Task: estimate the DFT (PBEsol) result for ZnBa2TeO6 (space group Fm-3m).
Answer: V/N 13 Å^3/atom

Q: What does PBE+D3(BJ) give for ordered GaSe0.5S0.5 (space group R3m)?
A: The effective mass of electrons is 0.15 m_e.